At the HSE06@PBE level, the (11-20) surface plane of PbZnS2 (R3m, no. 160) (5.8-Å-thick slab) shows a conduction band minimum below the vacuum level of 3.40 eV.